{"compound": "ScGa2/α-Ga2O3(0001) stack", "method": "r2SCAN with HSE06 band edges", "remark": "this method failed its lab check", "E_c − E_F at the interface [eV]": -0.18, "E_F − E_v at the interface [eV]": 4.81}
{"compound": "Hf2Ga3/Si(110) stack", "method": "r2SCAN with HSE06 band edges", "remark": "this method failed its lab check", "E_c − E_F at the interface [eV]": 0.43, "E_F − E_v at the interface [eV]": 0.69}
{"compound": "VRh3/BeTe(001) stack", "method": "r2SCAN with HSE06 band edges", "remark": "this method failed its lab check", "E_c − E_F at the interface [eV]": 2.26, "E_F − E_v at the interface [eV]": 0.15}
{"compound": "PtSb/Ge(100) stack", "method": "r2SCAN with HSE06 band edges", "remark": "this method failed its lab check", "E_c − E_F at the interface [eV]": 0.70, "E_F − E_v at the interface [eV]": -0.04}
{"compound": "Sn(100) on YAlO3(100) (orthorhombic perovskite structure)", "method": "r2SCAN+rVV10 with HSE06 band edges", "E_c − E_F at the interface [eV]": 2.76}
{"compound": "SiO2(110) (I-42d) covered by cubic AcH2(111)", "method": "r2SCAN+rVV10 with HSE06 band edges", "remark": "this method failed a lab check: a barrier's change between two metals on one substrate", "E_c − E_F at the interface [eV]": 2.29, "E_F − E_v at the interface [eV]": 5.54}
{"compound": "NiAl/Si(100) stack", "method": "r2SCAN with HSE06 band edges", "remark": "this method failed its lab check", "E_c − E_F at the interface [eV]": 0.47, "E_F − E_v at the interface [eV]": 0.64}
{"compound": "Er3Si5/Si(100) stack, with segregated Ge", "method": "r2SCAN with HSE06 band edges", "remark": "this method failed its lab check; 4f levels left out", "E_c − E_F at the interface [eV]": 0.18, "E_F − E_v at the interface [eV]": 0.93}
{"compound": "TiFe2/InAlAs2(110) stack", "method": "r2SCAN with HSE06 band edges", "remark": "this method failed its lab check", "E_c − E_F at the interface [eV]": 0.60, "E_F − E_v at the interface [eV]": 0.76}
{"compound": "YS/ZnO(10-10) stack", "method": "r2SCAN with HSE06 band edges", "remark": "this method failed its lab check", "E_c − E_F at the interface [eV]": -0.26, "E_F − E_v at the interface [eV]": 2.75}
{"compound": "wurtzite-stannite Cu2MgSiS4(110) covered by hexagonal MoP(10-10)", "method": "r2SCAN+rVV10 with HSE06 band edges", "remark": "this method failed a lab check: a barrier's change between two metals on one substrate", "E_c − E_F at the interface [eV]": 1.95, "E_F − E_v at the interface [eV]": 1.16}
{"compound": "IrO2/BP(001) stack", "method": "r2SCAN with HSE06 band edges", "remark": "this method failed a lab check: a barrier's change between two contacts on one III–V crystal; this method failed a lab check: a barrier's change between two nitrides or other such compounds on Si or Ge", "E_c − E_F at the interface [eV]": 0.07, "E_F − E_v at the interface [eV]": 1.88}
{"compound": "Lu/AlGaSb2(001) stack", "method": "r2SCAN with HSE06 band edges", "remark": "this method failed a lab check: a barrier's change between two contacts on one III–V crystal; this method failed a lab check: a barrier's change between two nitrides or other such compounds on Si or Ge", "E_c − E_F at the interface [eV]": 0.18, "E_F − E_v at the interface [eV]": 0.67}
{"compound": "ScCu2Ga/Ge(110) stack", "method": "r2SCAN with HSE06 band edges", "remark": "this method failed its lab check", "E_c − E_F at the interface [eV]": 0.49, "E_F − E_v at the interface [eV]": 0.16}
{"compound": "Re/α-Ga2O3(11-20) stack", "method": "r2SCAN with HSE06 band edges", "remark": "this method failed its lab check", "E_c − E_F at the interface [eV]": 0.42, "E_F − E_v at the interface [eV]": 4.20}
{"compound": "a-Si0.8Al0.2O1.9 on a single-layer MoSe2 substrate", "method": "r2SCAN with hybrid band edges", "remark": "a learned potential made the glass; this method failed its lab check", "ΔE_c (barrier for electrons) [eV]": 2.297, "ΔE_v (barrier for holes) [eV]": 4.881}